Computed values

In₃AlO₆ in No. 148 (R3-type order, 12% pairs of dissimilar atoms) was studied in DFT (PBE), where its relative energy taking the R3 atomic ordering with 50% unlike-species pairs as zero equals 21.38 meV/atom.